First-principles data

When a Bi atom occupying an In lattice site (BiIn) in cubic ordered In$_{0.25}$Al$_{0.75}$P [P-43m] (alloy with an ordered atomic arrangement) is calculated with r2SCAN, the unpaired-electron count n$_{unp}$ at a net charge of +2 is 0.0, the unpaired-electron count n$_{unp}$ at a net charge of +1 is 1, the unpaired-electron count n$_{unp}$ at a net charge of 0 is 0.0 and the m$_{loc}$(Bi), q = +1, PAW-sphere projection is -0.01 μB.